## low-density a-InGaZnO₄ (ρ = 5.24 g/cm³), O atom (bonded to 2 In, 1 Ga and 1 Zn; 2.60 Å from the defect) at an O vacancy holding two H (charge 0; as two H on metals; the missing O was bonded to 2 In and 2 Zn; nearest metals Zn at 2.1 Å, In at 2.2 Å, Zn at 2.6 Å, In at 3.2 Å and Ga at 3.4 Å)
LAK on r²SCAN geometries results
remark: such values missed their lab check; a learned potential made the glass; includes a lasting rearrangement of the glass
¹⁷O QCC (C_Q): -1.26 MHz